First-principles data

Calculations on Na<sub>2</sub>BiSbO<sub>6</sub> in R3 ((0001) in-plane biaxial strain of +1%) with PBE yield an average electron effective mass of 0.42 m₀.
Calculations on Al<sub>3</sub>P<sub>2</sub>As in P3m1 ((0001) in-plane biaxial strain of -1.2%) with PET-OMAD-S (machine-learned potential) yield a strain energy of 3.270 meV atom⁻¹ and an avg. in-plane stress (+ = tension) of -2.080 GPa.
With WC, we obtain for PbRuO<sub>3</sub> in Pm-3m (remark: doubtful) a net magnetization of 0.30 Bohr magnetons per atom.
Calculations on delta-MoN in P6<sub>3</sub>mc ((0001) in-plane biaxial strain of +1.6%) with LDA yield a near-Fermi-level density of states (DOS, window half-width ≈ 0.4 eV) of 0.377 states/eV per atom.